Relaxed structures from a DFT study of randomly placed Si atoms on Co sites in Co2Si (Pnma); 12.0 per 100 lattice sites, or 18% of the Co sites, begun with parallel moments

They can include metastable forms, forms that only their symmetry keeps from distorting, and reference structures, such as a clean host or a free molecule. Many lattices were held, and may come from another functional. Learned potentials proposed many of the starting structures, and made any amorphous part.

A periodic cell (105 Co and 87 Si atoms, net moment 4.4 μB), relaxed in PBEsol with the lattice free:
192
Lattice="-9.8868 -3.7594 -7.2454 -9.6692 3.6492 7.0037 -0.0251 11.0937 -7.1146" pbc="T T T"
Co -12.06 8.33 -12.337
Si -8.577 6.403 -11.285
Co -11.028 6.268 -11.068
Co -9.107 4.491 -10.353
Co -8.979 8.31 -10.288
Si -11.222 8.376 -10.177
Co -13.705 8.599 -10.207
Si -6.579 8.215 -9.889
Si -11.311 4.407 -9.786
Co -7.68 6.428 -9.096
Si -12.497 6.541 -9.147
Si -12.479 10.084 -8.867
Co -10.094 -0.961 -8.777
Co -10.097 2.589 -8.779
Co -10.136 6.326 -8.779
Co -14.833 6.56 -8.822
Co -10.189 10.177 -8.798
Co -5.143 6.531 -8.687
Co -5.002 10.048 -8.374
Si -8.97 0.809 -8.119
Si -13.742 4.563 -8.11
Si -8.843 4.457 -8.025
Si -8.984 8.225 -7.988
Si -11.53 0.74 -7.879
Si -16.404 7.985 -7.787
Si -13.833 8.243 -7.803
Co -6.515 4.412 -7.711
Co -11.463 8.225 -7.69
Co -11.482 4.312 -7.536
Co -6.635 8.292 -7.499
Si -4.268 8.221 -7.237
Co -8.104 2.534 -6.908
Si -12.973 2.615 -6.885
Co -13.072 6.296 -6.856
Si -3.162 10.31 -6.882
Co -8.198 -0.941 -6.751
Si -15.37 6.029 -6.656
Co -8.266 6.363 -6.732
Co -8.347 10.016 -6.703
Si -17.862 10.159 -6.717
Co -3.627 6.249 -6.627
Si -10.779 6.261 -6.626
Si -6.016 6.302 -6.582
Co -13.141 9.922 -6.603
Si -10.747 -1.147 -6.508
Si -10.463 2.648 -6.441
Si -5.923 2.702 -6.386
Si -10.775 9.916 -6.291
Si -15.463 9.961 -6.325
Si -6.048 10.205 -6.331
Si -0.942 10.214 -6.048
Co -14.269 4.157 -5.824
Co -9.496 -2.958 -5.75
Co -9.501 0.801 -5.685
Co -9.539 4.543 -5.694
Co -11.947 0.902 -5.566
Co -14.58 7.926 -5.584
Co -9.776 7.994 -5.605
Si -4.604 4.513 -5.5
Co -16.799 4.601 -5.424
Si -7.493 8.235 -5.439
Co -17.031 8.391 -5.414
Co -2.606 8.491 -5.444
Co -6.955 4.593 -5.164
Co -2.327 4.741 -5.155
Co -5.196 7.964 -5.165
Co -16.759 11.839 -5.222
Co -7.118 0.831 -5.127
Co -11.926 4.638 -5.095
Si -14.441 11.8 -4.991
Co -12.176 8.206 -4.865
Si -13.332 -0.94 -4.802
Si -18.398 6.389 -4.784
Si -13.2 2.513 -4.501
Si -8.347 2.663 -4.538
Si -13.458 6.213 -4.516
Si -8.195 -1.017 -4.368
Si -8.414 6.219 -4.385
Si -16.01 6.516 -4.435
Si -8.224 10.306 -4.379
Si -12.554 10.419 -4.427
Si -3.48 10.372 -4.399
Co -10.409 -1.021 -4.323
Si -3.222 2.881 -4.306
Si -3.35 6.627 -4.261
Co -5.567 2.633 -4.156
Co -10.658 2.705 -4.179
Si -10.789 6.434 -4.186
Co -15.463 2.598 -4.135
Co -1.037 6.644 -4.108
Co -15.584 9.98 -4.06
Co -5.674 10.291 -4.102
Co -10.418 10.109 -4.038
Co -5.571 -0.978 -3.896
Si -5.796 6.225 -3.911
Co -18.671 4.51 -3.472
Si -4.227 0.895 -3.407
Co -8.672 8.274 -3.363
Si -13.894 8.601 -3.39
Si -11.233 0.721 -3.31
Co -4.199 4.707 -3.261
Co -8.963 0.837 -3.183
Co -13.633 4.321 -3.236
Co -8.926 4.39 -3.219
Co -8.886 12.096 -3.219
Si -15.951 4.465 -3.084
Si -1.358 4.721 -3.081
Co -3.786 8.554 -3.097
Si -6.519 12.053 -3.118
Co -13.582 0.617 -3.036
Si -16.35 0.873 -3.041
Si -6.187 8.409 -3.014
Si -16.438 8.29 -2.907
Si -11.119 11.963 -2.894
Si -6.585 0.848 -2.839
Si -6.469 4.291 -2.781
Si -11.191 4.515 -2.808
Si -11.001 8.418 -2.754
Si -13.728 12.073 -2.634
Co -14.838 6.604 -2.502
Co -12.401 6.585 -2.481
Co -17.292 6.216 -2.429
Co -7.466 6.355 -2.291
Co -2.706 -0.707 -2.173
Si -12.522 2.563 -2.155
Co -17.21 2.799 -2.206
Co -7.393 10.118 -2.179
Co -7.645 2.626 -2.053
Co -2.579 3.01 -2.148
Co -12.413 10.258 -2.144
Si -15.154 -0.994 -1.961
Co -7.541 -1.012 -2.014
Co -2.696 6.27 -1.901
Co -9.989 6.412 -1.919
Co -10.214 2.618 -1.689
Co -5.083 2.674 -1.736
Co -7.674 13.716 -1.724
Co -5.174 6.675 -1.577
Co -9.956 10.194 -1.599
Co -14.637 2.882 -1.234
Si -13.666 5.034 -1.136
Si -18.463 0.976 -1.047
Si -3.845 1.059 -0.965
Si -4.21 4.567 -0.958
Si -13.72 8.158 -1.042
Si -8.584 0.824 -0.872
Si -8.816 4.601 -0.925
Si -9.113 8.276 -0.943
Si -8.906 11.942 -0.852
Si -6.784 8.133 -0.661
Co -16.104 0.626 -0.647
Si -13.805 0.793 -0.589
Si -11.028 0.859 -0.602
Co -11.437 8.303 -0.581
Co -11.202 12.322 -0.638
Co -1.467 0.754 -0.484
Co -6.382 0.954 -0.543
Si -16.366 4.36 -0.549
Co -11.334 4.625 -0.526
Co -6.493 4.635 -0.525
Co -3.19 2.841 0.226
Co -8.182 6.524 0.222
Co -7.934 10.1 0.232
Co -8.126 2.777 0.302
Si -12.883 3.129 0.273
Co -13.058 6.508 0.388
Si -10.726 6.498 0.611
Si -10.966 10.252 0.563
Si -5.806 2.79 0.684
Si -10.453 2.891 0.684
Si -15.719 2.491 0.839
Si -5.996 6.362 0.867
Co -14.475 4.431 1.096
Co -12.353 1.094 1.156
Co -9.66 0.852 1.301
Co -4.545 0.853 1.323
Co -9.568 8.384 1.34
Co -9.56 11.977 1.321
Co -9.495 4.714 1.43
Co -4.544 4.672 1.37
Co -7.119 0.981 1.82
Co -7.067 4.571 1.933
Co -12.032 4.609 1.953
Si -8.354 2.767 2.55
Si -8.206 6.469 2.598
Si -12.893 2.616 2.659
Co -10.512 6.488 2.898
Co -10.613 2.746 3.006
Co -5.649 2.831 3.063
Co -8.79 4.579 3.889
Si -11.092 4.763 4.142
Si -9.968 2.849 5.194

A periodic cell (105 Co and 87 Si atoms, net moment 2.5 μB), relaxed in PBEsol with the lattice free:
192
Lattice="-9.8829 -3.7612 -7.244 -9.6626 3.65 6.9991 -0.0258 11.0953 -7.1104" pbc="T T T"
Co -12.055 8.329 -12.33
Si -8.576 6.404 -11.28
Co -11.028 6.26 -11.066
Co -9.097 4.488 -10.349
Co -8.975 8.313 -10.285
Si -11.218 8.37 -10.175
Co -13.701 8.594 -10.206
Si -6.578 8.221 -9.887
Si -11.304 4.406 -9.782
Co -7.676 6.428 -9.094
Si -12.494 6.536 -9.142
Si -12.473 10.08 -8.863
Co -10.09 -0.961 -8.774
Co -10.095 2.592 -8.776
Co -10.133 6.326 -8.778
Co -14.83 6.552 -8.82
Co -10.182 10.176 -8.793
Co -5.143 6.534 -8.685
Co -5.004 10.054 -8.374
Si -8.966 0.81 -8.119
Si -13.742 4.555 -8.107
Si -8.837 4.457 -8.023
Si -8.98 8.228 -7.986
Si -11.522 0.743 -7.877
Si -16.398 7.99 -7.789
Si -13.834 8.24 -7.8
Co -6.503 4.408 -7.704
Co -11.459 8.223 -7.691
Co -11.48 4.31 -7.534
Co -6.633 8.295 -7.5
Si -4.266 8.224 -7.235
Co -8.107 2.535 -6.905
Si -12.967 2.615 -6.881
Co -13.068 6.292 -6.853
Si -3.164 10.315 -6.88
Co -8.193 -0.939 -6.75
Si -15.365 6.03 -6.653
Co -8.263 6.365 -6.733
Co -8.346 10.019 -6.703
Si -17.856 10.158 -6.718
Si -10.776 6.259 -6.624
Si -6.013 6.304 -6.58
Co -3.626 6.253 -6.625
Co -13.139 9.917 -6.598
Si -10.742 -1.146 -6.507
Si -10.459 2.647 -6.438
Si -5.925 2.7 -6.378
Si -10.774 9.918 -6.291
Si -15.457 9.958 -6.324
Si -6.049 10.209 -6.331
Si -0.945 10.218 -6.044
Co -14.261 4.157 -5.816
Co -9.493 -2.957 -5.749
Co -9.496 0.797 -5.681
Co -9.533 4.543 -5.695
Co -11.94 0.9 -5.567
Co -14.57 7.926 -5.579
Co -9.771 7.995 -5.607
Si -4.602 4.512 -5.5
Co -16.791 4.6 -5.423
Si -7.491 8.236 -5.439
Co -17.021 8.391 -5.411
Co -2.607 8.492 -5.444
Co -6.954 4.587 -5.159
Co -2.325 4.744 -5.155
Co -5.193 7.968 -5.165
Co -16.756 11.839 -5.216
Co -7.114 0.83 -5.122
Co -11.92 4.638 -5.096
Si -14.438 11.802 -4.993
Co -12.168 8.207 -4.865
Si -13.322 -0.94 -4.8
Si -18.391 6.388 -4.787
Si -13.191 2.509 -4.497
Si -8.347 2.663 -4.535
Si -13.452 6.213 -4.511
Si -8.196 -1.015 -4.369
Si -8.407 6.217 -4.387
Si -16.004 6.517 -4.432
Si -8.221 10.309 -4.38
Si -12.546 10.422 -4.426
Si -3.479 10.372 -4.396
Co -10.41 -1.02 -4.321
Si -3.22 2.88 -4.304
Si -3.348 6.629 -4.258
Co -5.555 2.63 -4.154
Co -10.662 2.705 -4.177
Si -10.781 6.434 -4.185
Co -15.452 2.592 -4.132
Co -1.038 6.65 -4.108
Co -15.576 9.983 -4.059
Co -5.671 10.294 -4.104
Co -10.409 10.108 -4.039
Co -5.567 -0.98 -3.896
Si -5.792 6.221 -3.915
Co -18.661 4.515 -3.473
Si -4.222 0.886 -3.414
Co -8.667 8.272 -3.364
Si -13.887 8.607 -3.39
Si -11.229 0.723 -3.307
Co -4.196 4.708 -3.26
Co -8.963 0.839 -3.18
Co -13.622 4.319 -3.236
Co -8.928 4.391 -3.216
Co -8.879 12.1 -3.219
Si -15.938 4.462 -3.084
Si -1.355 4.725 -3.082
Co -3.782 8.552 -3.096
Si -6.513 12.054 -3.12
Co -13.58 0.615 -3.032
Si -16.342 0.87 -3.039
Si -6.187 8.409 -3.02
Si -16.425 8.29 -2.903
Si -11.11 11.966 -2.892
Si -6.581 0.85 -2.841
Si -6.467 4.288 -2.78
Si -11.186 4.515 -2.804
Si -10.992 8.42 -2.753
Si -13.722 12.077 -2.635
Co -14.826 6.607 -2.499
Co -12.389 6.59 -2.487
Co -17.278 6.211 -2.424
Co -7.468 6.351 -2.29
Co -2.703 -0.709 -2.172
Si -12.515 2.559 -2.151
Co -17.201 2.801 -2.208
Co -7.391 10.114 -2.181
Co -7.645 2.625 -2.054
Co -2.576 3.018 -2.144
Co -12.407 10.258 -2.145
Si -15.15 -1.003 -1.959
Co -7.539 -1.007 -2.016
Co -2.697 6.27 -1.9
Co -9.986 6.415 -1.913
Co -10.21 2.617 -1.689
Co -5.082 2.679 -1.732
Co -7.67 13.718 -1.725
Co -5.177 6.677 -1.598
Co -9.952 10.193 -1.597
Co -14.63 2.879 -1.24
Si -13.653 5.032 -1.139
Si -18.455 0.978 -1.049
Si -3.842 1.062 -0.969
Si -4.206 4.572 -0.958
Si -13.707 8.161 -1.044
Si -8.577 0.826 -0.873
Si -8.807 4.601 -0.924
Si -9.106 8.279 -0.942
Si -8.9 11.94 -0.853
Si -6.775 8.135 -0.663
Co -16.098 0.623 -0.645
Si -13.8 0.791 -0.591
Si -11.02 0.858 -0.605
Si -16.352 4.364 -0.551
Co -11.431 8.302 -0.583
Co -11.199 12.325 -0.637
Co -1.467 0.759 -0.483
Co -6.377 0.956 -0.546
Co -11.325 4.624 -0.522
Co -6.484 4.641 -0.525
Co -3.188 2.843 0.224
Co -8.173 6.524 0.221
Co -7.923 10.102 0.231
Co -8.12 2.78 0.305
Si -12.876 3.124 0.272
Co -13.049 6.507 0.384
Si -10.719 6.501 0.61
Si -10.959 10.255 0.561
Si -5.804 2.791 0.685
Si -10.446 2.892 0.687
Si -15.712 2.49 0.836
Si -5.987 6.365 0.867
Co -12.348 1.082 1.15
Co -14.47 4.431 1.083
Co -9.657 0.853 1.297
Co -4.541 0.856 1.319
Co -9.56 8.389 1.335
Co -9.551 11.983 1.319
Co -9.486 4.718 1.428
Co -4.539 4.672 1.37
Co -7.114 0.981 1.814
Co -7.06 4.572 1.931
Co -12.026 4.605 1.954
Si -8.348 2.768 2.55
Si -8.203 6.474 2.598
Si -12.878 2.606 2.655
Co -10.507 6.491 2.894
Co -10.601 2.75 3.006
Co -5.643 2.831 3.061
Co -8.781 4.584 3.887
Si -11.086 4.767 4.139
Si -9.962 2.852 5.194

A periodic cell (105 Co and 87 Si atoms, net moment 0.4 μB), relaxed in PBEsol with the lattice free:
192
Lattice="4.9052 -10.8433 0.0329 9.7386 7.1974 0.022 0.0466 -0.021 14.534" pbc="T T T"
Si 6.705 -0.916 0.446
Si 4.143 -4.526 0.46
Co 11.465 -4.483 0.486
Co 1.675 -0.92 0.457
Co 11.505 -0.856 0.503
Si 3.967 -0.773 0.504
Si 4.029 2.618 0.519
Co 6.672 -8.055 0.562
Si 6.763 -4.258 0.559
Co 11.553 2.725 0.632
Si 6.791 2.765 0.582
Si 4.159 -8.04 0.714
Si 9.197 -4.426 0.798
Si 9.098 -0.707 0.836
Si 9.159 2.586 0.871
Si 8.814 6.323 0.884
Co 5.156 -2.544 1.311
Co 10.138 -6.549 1.494
Co 5.639 -5.985 1.511
Co 5.21 -9.841 1.642
Co 10.04 -2.614 1.622
Si 2.742 -2.635 1.692
Co 2.935 0.903 1.744
Co 10.032 4.528 1.664
Co 10.341 0.934 1.941
Si 7.93 -6.371 1.951
Co 7.283 0.803 1.978
Co 3.137 -6.462 2.103
Co 7.548 -2.776 2.13
Co 12.5 -2.664 2.12
Co 7.551 4.484 2.134
Si 5.061 0.833 2.277
Si 11.292 -4.529 2.844
Si 11.24 -0.919 2.825
Si 1.359 -0.808 2.818
Si 6.595 -8.227 2.861
Si 11.224 2.74 2.933
Si 4.315 -4.696 3.031
Si 4.244 -8.304 3.112
Si 6.692 -4.607 3.115
Co 3.856 -1.09 3.098
Si 6.35 -1.109 3.08
Si 6.414 2.75 3.1
Co 8.998 -4.567 3.165
Co 8.91 -0.88 3.173
Co 4.018 2.756 3.205
Co 8.791 2.578 3.263
Co 8.861 6.258 3.275
Co 5.333 -6.548 4.015
Co 5.41 -2.944 3.995
Co 10.6 -2.694 4.049
Si 2.972 0.844 4.097
Co 5.499 -9.921 4.177
Co 10.548 -6.284 4.188
Si 7.606 0.765 4.192
Co 10.411 4.452 4.17
Si 3.046 -6.503 4.319
Si 10.085 0.916 4.263
Si 3.075 -2.961 4.375
Si 12.908 -2.784 4.395
Si 8.268 -6.222 4.547
Si 8.275 -2.71 4.459
Co 5.198 0.832 4.548
Si 8.154 4.452 4.545
Co 7.073 -8.118 5.135
Co 2.077 -0.96 5.068
Co 6.962 -4.589 5.327
Co 11.908 -4.537 5.305
Co 11.705 2.414 5.251
Si 4.34 -1.047 5.401
Co 6.685 -1.003 5.384
Co 6.87 2.641 5.353
Si 4.496 2.723 5.506
Co 4.468 -4.748 5.665
Co 11.63 -0.883 5.708
Co 9.127 -0.653 5.717
Co 4.394 -8.279 5.824
Co 9.45 -4.61 5.768
Co 9.385 2.727 5.82
Co 9.412 6.446 5.882
Si 5.981 -6.427 6.27
Si 10.254 -2.663 6.285
Si 6.025 -9.916 6.394
Si 5.687 -2.889 6.377
Co 3.419 0.894 6.536
Si 10.652 4.542 6.502
Si 10.804 -6.313 6.624
Si 7.996 1.051 6.597
Si 3.234 -6.437 6.67
Co 7.94 -2.778 6.745
Co 3.255 -2.602 6.663
Si 10.463 0.933 6.729
Co 8.3 -6.555 6.848
Si 12.753 -2.866 6.785
Si 5.667 0.752 6.792
Co 8.118 4.619 6.935
Co 6.486 -8.158 7.75
Co 1.632 -0.813 7.659
Si 3.936 -4.352 7.811
Co 11.174 -4.282 7.764
Co 11.385 2.705 7.801
Co 6.27 -4.588 7.938
Co 6.388 -1.185 7.905
Co 6.831 2.563 7.882
Si 8.679 -4.629 8.034
Si 8.762 -1.083 8.047
Si 11.25 -1.083 7.957
Si 4.279 -8.383 8.13
Si 3.933 -0.886 8.071
Si 9.075 2.844 8.14
Si 4.009 2.608 8.174
Si 8.921 6.351 8.229
Co 10.153 -6.356 8.878
Co 10.116 4.589 8.944
Si 5.545 -6.465 9.021
Co 10.314 0.71 9.036
Co 5.407 0.829 9.007
Si 2.88 -6.285 9.069
Si 5.283 -2.742 9.13
Si 10.009 -2.857 9.21
Co 12.503 -2.581 9.169
Co 2.926 0.851 9.165
Si 7.867 0.886 9.231
Co 5.422 -9.964 9.301
Co 2.884 -2.869 9.277
Co 7.699 -2.775 9.35
Co 7.725 -6.379 9.401
Co 7.687 4.44 9.366
Co 4.431 -4.769 9.984
Si 1.781 -1.013 9.969
Si 11.534 -4.569 10.078
Si 6.456 2.71 10.117
Si 6.697 -8.298 10.206
Si 11.189 2.716 10.216
Si 6.547 -0.904 10.306
Co 3.937 -7.989 10.409
Si 6.742 -4.581 10.378
Co 4.194 -0.969 10.396
Co 4.199 2.712 10.406
Si 11.289 -0.861 10.479
Co 8.897 -0.831 10.547
Co 8.904 2.586 10.483
Co 8.95 6.318 10.533
Co 9.066 -4.619 10.554
Co 5.782 -6.436 11.327
Co 5.826 -2.779 11.313
Si 10.412 -6.308 11.397
Co 10.667 -2.818 11.372
Co 5.802 0.933 11.385
Co 10.734 4.538 11.387
Si 5.717 -10.251 11.522
Si 3.551 0.898 11.547
Si 3.306 -6.118 11.641
Si 3.473 -2.823 11.582
Co 10.598 0.965 11.564
Si 12.947 -2.847 11.735
Si 8.039 -6.414 11.833
Si 8.574 4.456 11.815
Si 8.401 -2.723 11.86
Si 8.33 0.937 11.957
Co 11.98 -4.803 12.412
Co 2.325 -0.894 12.361
Co 7.017 2.908 12.432
Co 6.812 -8.404 12.5
Co 12.071 -0.917 12.539
Co 4.628 -4.558 12.649
Co 2.196 -4.444 12.63
Co 7.15 -0.937 12.562
Si 4.562 -8.09 12.674
Co 7.107 -4.508 12.708
Co 4.725 -0.881 12.842
Co 4.536 2.899 12.825
Co 9.62 -4.475 13.029
Co 9.616 6.329 13.025
Co 9.623 -0.845 13.108
Co 9.536 2.652 13.089
Si 5.778 -2.739 13.544
Si 5.726 1.041 13.538
Si 5.946 -6.326 13.697
Si 10.762 -6.283 13.832
Si 10.893 -2.692 13.79
Co 3.264 0.908 13.801
Si 10.915 0.924 13.849
Si 10.763 4.481 13.776
Si 5.894 -9.933 14.01
Co 3.52 -6.373 13.986
Co 3.401 -2.724 13.987
Co 13.232 -2.655 14.123
Co 7.892 0.967 14.142
Co 8.196 -2.606 14.212
Co 8.209 4.431 14.209
Co 8.241 -6.167 14.263

A periodic cell (105 Co and 87 Si atoms, net moment 4.5 μB), relaxed in PBEsol with the lattice free:
192
Lattice="-9.6767 -7.2937 -0.0805 -9.6681 7.2824 0.0347 -0.0336 -0.1097 -14.5314" pbc="T T T"
Co -12.999 -4.5 -14.218
Co -8.152 -4.655 -14.072
Co -12.859 -1.085 -14.119
Co -18.006 -1.01 -14.132
Co -8.116 -0.999 -14.132
Co -3.36 -0.964 -14.093
Co -8.23 2.691 -14.051
Co -12.91 2.579 -14.009
Si -5.837 2.761 -13.897
Si -5.78 -1.071 -13.784
Si -1.111 -0.902 -13.78
Si -15.534 2.571 -13.764
Si -10.623 2.645 -13.807
Si -10.762 -4.731 -13.669
Si -15.639 -0.984 -13.714
Si -10.489 -0.992 -13.703
Co -14.395 -2.782 -13.089
Co -9.539 -6.467 -13.005
Co -9.541 -2.904 -13.015
Co -14.283 0.729 -13.021
Co -4.749 0.837 -13.009
Co -4.695 -2.855 -12.947
Si -7.009 0.788 -12.757
Si -11.916 0.806 -12.681
Co -9.295 0.855 -12.719
Si -9.478 4.544 -12.719
Co -11.922 -2.831 -12.582
Co -11.819 4.448 -12.591
Co -7.123 -2.929 -12.52
Co -2.303 0.764 -12.463
Co -16.787 0.86 -12.533
Co -7.187 4.508 -12.5
Si -13.161 -4.675 -11.88
Si -8.431 -1.156 -11.934
Si -8.351 -4.682 -11.764
Si -13.208 -1.085 -11.771
Si -3.563 -1.063 -11.795
Si -17.825 -0.915 -11.653
Si -13.093 2.742 -11.658
Si -8.222 2.66 -11.7
Co -15.282 2.548 -11.515
Co -5.843 2.629 -11.533
Co -10.419 6.276 -11.483
Co -10.621 -4.678 -11.368
Co -15.465 -0.979 -11.42
Co -6.001 -1.034 -11.382
Co -10.749 -0.768 -11.36
Co -10.747 2.457 -11.317
Co -13.754 -2.902 -10.642
Co -13.749 0.808 -10.559
Co -4.014 0.755 -10.572
Co -8.984 -6.464 -10.491
Co -8.833 -2.826 -10.468
Co -4.17 -2.798 -10.506
Co -8.958 4.438 -10.536
Si -9.183 0.864 -10.379
Si -11.36 4.504 -10.37
Si -6.462 -3.081 -10.253
Si -11.227 -2.736 -10.289
Si -6.239 0.867 -10.318
Si -1.677 0.589 -10.173
Si -16.142 0.864 -10.166
Si -6.388 4.404 -10.228
Si -11.521 0.905 -9.819
Co -12.32 -4.708 -9.475
Si -7.672 -1.101 -9.483
Co -7.668 2.436 -9.489
Co -17.214 -1.035 -9.419
Co -12.411 -1.065 -9.309
Si -10.105 -4.737 -9.12
Co -14.785 -1.142 -9.052
Co -15.024 2.592 -9.061
Co -12.552 2.81 -9.069
Co -7.838 -4.707 -9.023
Co -2.969 -1.183 -8.979
Co -5.167 2.54 -8.963
Co -10.104 6.114 -8.977
Co -9.866 -0.925 -8.9
Co -5.547 -0.789 -8.767
Co -10.066 2.721 -8.815
Si -13.518 -2.975 -8.432
Si -13.772 0.81 -8.316
Si -3.796 0.84 -8.341
Si -8.671 4.48 -8.266
Si -4.387 -2.832 -8.212
Si -18.422 0.57 -8.165
Si -8.843 -2.827 -8.057
Si -6.703 1.015 -7.975
Si -11.344 4.413 -7.921
Co -6.495 4.401 -7.92
Co -11.17 -2.954 -7.824
Si -9.187 0.92 -7.818
Co -16.05 0.795 -7.724
Co -1.544 0.751 -7.66
Co -11.49 0.757 -7.555
Co -6.536 -3.054 -7.51
Co -7.819 -0.827 -7.113
Co -13.058 -4.698 -6.879
Si -12.591 -1.105 -6.949
Co -8.138 2.736 -6.916
Si -7.893 -4.82 -6.76
Co -17.522 -1.107 -6.849
Si -15.223 -1.13 -6.847
Si -2.983 -1.038 -6.727
Si -12.748 2.604 -6.685
Si -5.624 2.687 -6.746
Si -10.125 6.212 -6.657
Si -5.608 -1.077 -6.497
Si -10.196 -1.074 -6.42
Si -10.798 -4.702 -6.343
Si -15.203 2.565 -6.26
Si -10.271 2.673 -6.243
Co -13.989 0.579 -5.976
Co -9.316 -6.429 -5.869
Co -9.198 -3.108 -5.832
Co -4.321 -2.79 -5.749
Co -11.508 4.489 -5.652
Si -14.005 -2.891 -5.596
Si -6.94 4.331 -5.643
Co -9.123 0.786 -5.538
Si -6.88 0.937 -5.524
Si -4.374 0.907 -5.496
Co -11.763 -2.666 -5.333
Co -9.111 4.627 -5.223
Co -2.118 0.727 -5.062
Co -16.502 0.969 -5.131
Co -11.745 1.221 -5.113
Co -6.818 -2.49 -5.039
Si -17.423 -0.971 -4.528
Si -12.604 -0.741 -4.362
Si -8.206 2.602 -4.37
Si -12.745 -4.603 -4.268
Si -3.024 -1.222 -4.311
Si -8.194 -0.894 -4.285
Co -5.827 2.767 -4.299
Si -8.017 -4.55 -4.233
Si -14.976 -0.7 -4.215
Si -12.918 2.908 -4.159
Si -10.203 6.498 -4.162
Co -10.361 -4.577 -4.089
Co -10.411 -0.832 -4.041
Co -15.229 2.868 -3.992
Si -5.495 -1.006 -3.864
Co -10.478 2.908 -3.875
Co -13.689 -2.624 -3.422
Co -3.971 0.727 -3.269
Co -8.794 -2.725 -3.159
Co -18.308 0.692 -3.242
Co -13.639 0.965 -3.214
Si -11.082 -2.707 -3.036
Co -4.077 -2.646 -2.958
Co -8.942 0.952 -3.02
Si -8.955 4.449 -3.009
Si -11 -6.189 -2.776
Si -11.162 0.94 -2.763
Si -15.917 1.115 -2.794
Si -6.251 4.582 -2.809
Si -6.278 1.048 -2.689
Si -11.383 4.542 -2.741
Si -6.398 -2.85 -2.647
Co -12.307 -4.39 -2.096
Co -12.293 -0.973 -2.057
Co -7.42 -0.835 -2.093
Co -7.539 2.865 -2.101
Co -7.566 -4.603 -1.932
Co -14.912 -0.816 -1.886
Co -12.316 2.707 -1.915
Si -17.234 -0.8 -1.801
Co -10.04 6.325 -1.82
Si -2.763 -0.793 -1.74
Co -5.096 2.799 -1.667
Co -9.918 -1.007 -1.494
Co -5.037 -0.826 -1.518
Co -14.722 2.678 -1.47
Co -9.906 2.76 -1.468
Co -9.996 -4.323 -1.43
Si -13.853 -2.601 -0.923
Si -8.925 -6.26 -0.778
Si -8.564 -2.699 -0.83
Si -13.539 0.825 -0.838
Si -8.729 0.924 -0.789
Si -4.021 1.082 -0.69
Si -3.992 -2.785 -0.635
Si -8.901 4.572 -0.629
Si -11.441 -2.684 -0.501
Co -16.202 0.881 -0.47
Co -1.683 0.979 -0.483
Co -11.342 4.638 -0.477
Co -6.554 4.698 -0.484
Co -6.38 -2.732 -0.409
Co -11.243 0.861 -0.373
Co -6.446 0.954 -0.417
